| formula | space group | functional | absorption cross section per unit volume of a small sphere in water from 400 to 700 nm [μm²/μm³] | absorption cross section per unit volume of a small sphere in water from 700 to 1350 nm [μm²/μm³] |
|---|---|---|---|---|
| B$_{2}$FeMo | #38 | r2SCAN meta-GGA | 14 | 4.0 |
| Hf$_{2}$PdTa | #123 | r2SCAN meta-GGA | 19 | 4.0 |
| As$_{2}$CuSc | #139 | r2SCAN meta-GGA | 14 | 4.9 |
| V2IrC | R-3m | r2SCAN meta-GGA | 9.9 | 3.4 |
| ErGeSn | #63 | r2SCAN meta-GGA | 15 | 5.4 |
| Au$_{4}$Si$_{2}$Sr | #65 | r2SCAN meta-GGA | 18 | 7.7 |
| Ag7In2Sn2 | C2/m | r2SCAN meta-GGA | 12 | 2.7 |
| Ge$_{2}$Pd$_{2}$Y | #129 | r2SCAN meta-GGA | 25 | 5.8 |